First-principles data

crystal  space group  case  method  result
PaRuPH  P4/nmm  99Ru Mössbauer spectrum  r²SCAN  isomer shift against Ru metal (Ru) -0.39 mm/s; quadrupole coupling (Ru) -0.07 mm/s; field gradient Vzz (Ru) -0.93 ×10²¹ V/m²; field gradient's asymmetry (Ru) 0.00
rhombohedral RuRhPt2  R3m  99Ru Mössbauer spectrum  r²SCAN  isomer shift against Ru metal (Ru) -0.10 mm/s; quadrupole coupling (Ru) 0.17 mm/s; field gradient Vzz (Ru) 2.21 ×10²¹ V/m²; field gradient's asymmetry (Ru) 0.00
cubic NbNiRuZn  F-43m  99Ru Mössbauer spectrum  r²SCAN  isomer shift against Ru metal (Ru) -0.10 mm/s; quadrupole coupling (Ru) 0.00 mm/s
Mn5Co6Ru  Cmmm  99Ru Mössbauer spectrum  r²SCAN  isomer shift against Ru metal (Ru) 0.07 mm/s; quadrupole coupling (Ru) 0.07 mm/s; field gradient Vzz (Ru) 0.88 ×10²¹ V/m²; field gradient's asymmetry (Ru) 0.93
monoclinic Sr2Ru2Si2C  C2/m  99Ru Mössbauer spectrum  r²SCAN  isomer shift against Ru metal (Ru) -0.05 mm/s; quadrupole coupling (Ru) -0.14 mm/s; field gradient Vzz (Ru) -1.75 ×10²¹ V/m²; field gradient's asymmetry (Ru) 0.90
orthorhombic La3Ru2Zn9  Immm  99Ru Mössbauer spectrum  r²SCAN  isomer shift against Ru metal (Ru) -0.37 mm/s; quadrupole coupling (Ru) -0.31 mm/s; field gradient Vzz (Ru) -3.95 ×10²¹ V/m²; field gradient's asymmetry (Ru) 0.71
Hf6RuZn  I4/mmm  99Ru Mössbauer spectrum  r²SCAN  isomer shift against Ru metal (Ru) 0.15 mm/s; quadrupole coupling (Ru) -0.14 mm/s; field gradient Vzz (Ru) -1.86 ×10²¹ V/m²; field gradient's asymmetry (Ru) 0.00
Sr2AlRuO6  Fm-3m  99Ru Mössbauer spectrum  r²SCAN  isomer shift against Ru metal (Ru) 0.04 mm/s; quadrupole coupling (Ru) -0.01 mm/s; field gradient Vzz (Ru) -0.179 ×10²¹ V/m²; field gradient's asymmetry (Ru) 0.00
tetragonal RuPd12Pt3  P4/mmm  99Ru Mössbauer spectrum  r²SCAN  isomer shift against Ru metal (Ru) -0.29 mm/s; quadrupole coupling (Ru) 0.05 mm/s; field gradient Vzz (Ru) 0.64 ×10²¹ V/m²; field gradient's asymmetry (Ru) 0.00
rhombohedral La2RuZn16  R3m  99Ru Mössbauer spectrum  r²SCAN  isomer shift against Ru metal (Ru) -0.55 mm/s; quadrupole coupling (Ru) 0.26 mm/s; field gradient Vzz (Ru) 3.38 ×10²¹ V/m²; field gradient's asymmetry (Ru) 0.00
hexagonal Y2RuIn3  P63/mmc  99Ru Mössbauer spectrum  r²SCAN  isomer shift against Ru metal (Ru) -0.57 mm/s; quadrupole coupling (Ru) 0.10 mm/s; field gradient Vzz (Ru) 1.29 ×10²¹ V/m²; field gradient's asymmetry (Ru) 0.00
Ta4W3Ru  Pmmm  99Ru Mössbauer spectrum  r²SCAN  isomer shift against Ru metal (Ru) 0.00 mm/s; quadrupole coupling (Ru) 0.60 mm/s; field gradient Vzz (Ru) 7.69 ×10²¹ V/m²; field gradient's asymmetry (Ru) 0.17
cubic Cr4RuRh  F-43m  99Ru Mössbauer spectrum  r²SCAN  isomer shift against Ru metal (Ru) -0.09 mm/s; quadrupole coupling (Ru) 0.00 mm/s; field gradient Vzz (Ru) -0.011 ×10²¹ V/m²; field gradient's asymmetry (Ru) 0.00
tetragonal Sc6CoRu  I4/mmm  99Ru Mössbauer spectrum  r²SCAN  isomer shift against Ru metal (Ru) 0.14 mm/s; quadrupole coupling (Ru) 0.05 mm/s; field gradient Vzz (Ru) 0.69 ×10²¹ V/m²; field gradient's asymmetry (Ru) 0.00
ScTaRuIr  F-43m  99Ru Mössbauer spectrum  r²SCAN  isomer shift against Ru metal (Ru) -0.15 mm/s; quadrupole coupling (Ru) 0.00 mm/s
triclinic Y6RuCl10  P-1  99Ru Mössbauer spectrum  r2SCAN+rVV10  isomer shift against Ru metal (Ru) 0.62 mm/s; quadrupole coupling (Ru) -1.72 mm/s; field gradient Vzz (Ru) -22.2 ×10²¹ V/m²; field gradient's asymmetry (Ru) 0.15
orthorhombic SrCaRu2O6  Pmc21  99Ru Mössbauer spectrum  r²SCAN  isomer shift against Ru metal (Ru) -0.32 mm/s; quadrupole coupling (Ru) -0.08 mm/s; field gradient Vzz (Ru) -1.05 ×10²¹ V/m²; field gradient's asymmetry (Ru) 0.49
NiRu3Sb12  R-3  99Ru Mössbauer spectrum  r2SCAN+rVV10  isomer shift against Ru metal (Ru) -0.45 mm/s; quadrupole coupling (Ru) 0.26 mm/s; field gradient Vzz (Ru) 3.32 ×10²¹ V/m²; field gradient's asymmetry (Ru) 0.10
trigonal RuRh  P-3m1  99Ru Mössbauer spectrum  r²SCAN  isomer shift against Ru metal (Ru) 0.03 mm/s; quadrupole coupling (Ru) 0.03 mm/s; field gradient Vzz (Ru) 0.33 ×10²¹ V/m²; field gradient's asymmetry (Ru) 0.00
La2RuPt3Si4  P-4m2  99Ru Mössbauer spectrum  r²SCAN  isomer shift against Ru metal (Ru) -0.40 mm/s; quadrupole coupling (Ru) -0.32 mm/s; field gradient Vzz (Ru) -4.07 ×10²¹ V/m²; field gradient's asymmetry (Ru) 0.00
cubic MnNiRuAl  F-43m  99Ru Mössbauer spectrum  r²SCAN  isomer shift against Ru metal (Ru) -0.31 mm/s; quadrupole coupling (Ru) 0.00 mm/s
monoclinic Y4RuIn2  C2/m  99Ru Mössbauer spectrum  r²SCAN  isomer shift against Ru metal (Ru) 0.17 mm/s; quadrupole coupling (Ru) -0.89 mm/s; field gradient Vzz (Ru) -11.5 ×10²¹ V/m²; field gradient's asymmetry (Ru) 0.45
tetragonal MgRu2Sn2  P4/mbm  99Ru Mössbauer spectrum  r²SCAN  isomer shift against Ru metal (Ru) -0.65 mm/s; quadrupole coupling (Ru) -0.18 mm/s; field gradient Vzz (Ru) -2.35 ×10²¹ V/m²; field gradient's asymmetry (Ru) 0.66
tetragonal Mg2Ru2Sn  P4/mbm  99Ru Mössbauer spectrum  r²SCAN  isomer shift against Ru metal (Ru) -0.35 mm/s; quadrupole coupling (Ru) 0.59 mm/s; field gradient Vzz (Ru) 7.59 ×10²¹ V/m²; field gradient's asymmetry (Ru) 0.17